A Si atom (bonded to 4 C at 1.84 to 1.88 Å; bonded to the added C; 5.8 Å into the 4H-SiC from the interface at the Si face (0001) of 4H-SiC) at interstitial C (charge +1; spin moment 1 μB; 6.8 Å into the 4H-SiC from the interface at the Si face (0001) of 4H-SiC) in a stack of SiO₂/4H-SiC stack with (0001) and (000-1) interfaces was studied in r2SCAN ΔSCF on HSE06 geometries (remark: atoms' shifts narrowly missed their lab check; one small model of the interface; the mean of any spin-split line; the frozen core made Si's shifts 12% too large in test molecules), where its core-level Si 2p binding-energy shift (relative to the same atom without the defect) equals 0.48 eV. Within r2SCAN, aluminum arsenide (AlAs) (F4̄3m) (in biaxial tension in (110), equal strains in the plane, free along its normal) is found to have a strain energy (at 12% biaxial strain) of 276.6 meV/atom, a strain energy (at 14% biaxial strain) of 360.0 meV/atom, a strain energy (at 16% biaxial strain) of 448.1 meV/atom, a strain energy (at 18% biaxial strain) of 539.0 meV/atom, a strain energy (at 20% biaxial strain) of 630.7 meV/atom and a strain energy (at 22% biaxial strain) of 721.2 meV/atom. the reaction HCHO* → HCO* + H* on Ru(0001) precovered with 1.3 dmpd per nm² (1.59 nm² cell, dmpd: 2,4-dimethylpentadienyl) was studied in harmonic transition-state theory on optB88-vdW//rev-vdW-DF2 (remark: the same calculation in rev-vdW-DF2 missed its lab check on clean surfaces' barriers), where its log10 of the forward rate constant in s⁻¹ (200 °C) equals 10.2, its log10 of the forward rate constant in s⁻¹ (300 °C) equals 10.8 and its log10 of the forward rate constant in s⁻¹ (400 °C) equals 11.2. Within LDA on r2SCAN+rVV10 geometries, a free-standing (001) slab of tetragonal (P42/nmc) HfO₂ with 4 cation layers (indexed on a 3.6 × 3.6 × 5.2 Å cell, with 2 × (O replaced by 2 F) on each face per 25 Å² cell) (remark: not checked against measurements; the film left that phase as it relaxed, and what it became depends on the search; the bare film is only metastable) is found to have an energy change from the bare film (per O replaced by 2 F, taking up HF and giving off H2O, negative if favorable) of -2.606 eV. A surface W atom (bonded to 10 W, and to 2 C of the adsorbate; 0.1 Å above the adsorbate-free surface's top heavy atom) beside intact adsorbed ZrCp(NMe2)3 on clean W(110) surface (coverage 0.88 per nm²) was studied in r2SCAN ΔSCF on r2SCAN+rVV10 geometries (remark: its lab check passed, but had no case like this; partly dissociated, with a bond stretched by over 18%), where its core-level W 4f7/2 binding energy (from the Fermi level, calibrated to one measured line) equals 31.33 eV, its core-level W 4f7/2 binding-energy shift (relative to the substrate's own line) equals -0.06 eV, its initial-state part of the W 4f7/2 shift (relative to the substrate's own line) equals 0.10 eV and its final-state (screening) part of the W 4f7/2 shift (relative to the substrate's own line) equals -0.16 eV. Within rev-vdW-DF2, CH₃CO(a) → CH₃(a) + CO(a) on the rhodium (100) surface is found to have a C-C distance in the transition state (breaking bond) of 1.98 Å, a magnitude of the transition state's imaginary frequency (rigid slab) of 411 cm-1, a net Bader charge on the adsorbate in the transition state of -0.47 e and a zero-point correction to the forward barrier of -0.08 eV. Cr impurity in ruthenium aluminide (RuAl) (Pm3̄m) (rich limits set by the pure elements or spontaneous vacancies, ignoring other compounds) was studied in RPBE on r2SCAN geometries (remark: the same calculation in r2SCAN missed its lab check; this route is in doubt), where its equilibrium activation energy of diffusion by Ru vacancies, from its most stable site (Ru-rich) equals 4.56 eV, its equilibrium activation energy of diffusion by Al vacancies, from its most stable site (Ru-rich) equals 5.48 eV, its equilibrium activation energy of diffusion by Ru vacancies, from its most stable site (Al-rich) equals 2.35 eV and its equilibrium activation energy of diffusion by Al vacancies, from its most stable site (Al-rich) equals 8.35 eV. Within ωB97X-D3(BJ), the transition state of the gas-phase protolysis Rh(CH2CHCH2)(CO)2 + CH3CH2OH → Rh(CH3CH2O)(CO)2 + CH3CHCH2 (singlet path) is found to have a Rh-C distance (breaking bond) of 2.26 Å, a Rh-C Mayer bond order (breaking bond) of 0.65, a H-O distance (breaking bond) of 1.27 Å, a H-O Mayer bond order (breaking bond) of 0.35, a Rh-O distance (forming bond) of 2.03 Å and a Rh-O Mayer bond order (forming bond) of 0.40. Within rev-vdW-DF2 with HSE06 band edges, a substitutional Ni impurity at the Zr site in PZT 50/50 (Pb₂ZrTiO₆) (R3m) (with the pure elements as reservoirs) (remark: not checked against measurements) is found to have a formation energy with Fermi level in mid gap of 7.44 eV and a most stable charge with Fermi level in mid gap of -2 e. Within r2SCAN molecular dynamics, the recoil ejection of I from the surface of (111)-oriented copper with 4.6 × 10¹⁴ iodine atoms/cm² added to its bare surface (kick along the outward normal to the I atom, which has 3 I-Cu bonds to the surface and is outermost, 0.66 nm² cell at 0 K, one trajectory after a recoil of 3.092 eV) is found to have a greatest force pulling the I back of 1.51 eV/Å, a rise of the I at the greatest force of 0.70 Å, an angle of its flight from the normal (as the I comes clear) of 1 degrees, a kinetic energy of its lateral motion (as the I comes clear) of 0.00 eV, a kinetic energy of the slab (as the I comes clear) of 0.18 eV and a largest displacement in the slab (as the I comes clear) of 0.16 Å. Within LAK on r2SCAN+rVV10 geometries, 2H-MoS2 (P63/mmc) with Ge on 2.08% of the S sites (7.7×10²⁰ cm⁻³) (bulk layered crystal, periodic array of neutral dopants, at the undoped r2SCAN+rVV10 lattice, no spin-orbit coupling) (remark: not checked against measurements; the valence band edge is ill-defined) is found to have a calculated mean energy of the impurity band in the gap (above the valence band edge) of 0.12 eV, a calculated bottom of the impurity band in the gap (above the valence band edge) of 0.04 eV, a calculated top of the impurity band in the gap (above the valence band edge) of 0.31 eV, a filling of the impurity band in the gap of 0.0 %, a share on Ge of the impurity band in the gap of 24 % and a share on Ge's neighbors of the impurity band in the gap of 23 %. Within HSE06, a Ge vacancy near the interface of HfO2 on Ge(001) (1.8 Å into the Ge from interface 1, the upper (001) face of Ge against HfO2, at a site bonded to 4 Ge) (remark: one site in one model; one charge is only metastable; includes a wider rearrangement of the stack; not converged with the cell's size; this method missed its lab check) is found to have a transition level above valence band of Ge (-3/-4) of 1.19 eV, a transition level below conduction band of Ge (-3/-4) of -0.52 eV, a transition level above valence band of amorphous HfO2 (-3/-4) of 3.05 eV and a transition level below conduction band of amorphous HfO2 (-3/-4) of 2.50 eV.